Computed values

1. cubic Mo (Im-3m), substitutional Al-Ti pair (both on Mo sites), 108-site supercell, 3.10 Å apart, on lattice sites 3.15 Å apart, sharing 4 host neighbours: DFT (r2SCAN) shortest Ti-Mo interatomic distance 2.74 Å, off-centre shift of titanium relative to its lattice site 0.04 Å